rearranged form of amorphous HfO2 with F, then modified (O replaced by 2 F: 0.8 per nm²), recoil ejection of HfF from the surface, outward-normal kick to the whole HfF group, 2 Hf-O and 5 Hf-F bonds to the surface, Hf 1.77 Å below the highest atom, 1.19 nm² cell, 0 K by PBEsol on r²SCAN geometries (remark: not checked against measurements; a learned potential made the glass) => energy cost of removing a neutral HfF group with both fragment and surface held rigid 20.08 eV
H-passivated Si(110) (initially one H per top-layer Si) with HCl added at a coverage of 4.8 nm⁻², recoil ejection of Cl from the surface, Cl knocked outward at 0° to the surface normal, no atom higher, 1 Cl-Si bond to the substrate, 1.25 nm² supercell at 0 K by HSE06 on r²SCAN geometries (remark: the same calculation in r2SCAN missed its lab check on differences between elements' cohesive energies) => unrelaxed removal energy of neutral Cl (all atoms fixed) 4.48 eV
oxygen-modified β-Si<sub>3</sub>N<sub>4</sub>(10-10) (formerly bare, 2 N substituted by 3 O, 6.0 per nm²), recoil ejection of SiO from the surface, SiO kicked as a unit along the outward surface normal, shared ligands included, bound by 3 Si-O and 1 O-Si bonds, Si 2.42 Å below the topmost atom, 1.32 nm² supercell, T = 0 K by PBEsol on r²SCAN geometries (remark: not checked against measurements) => energy cost of removing a neutral SiO group with both fragment and surface held rigid 16.71 eV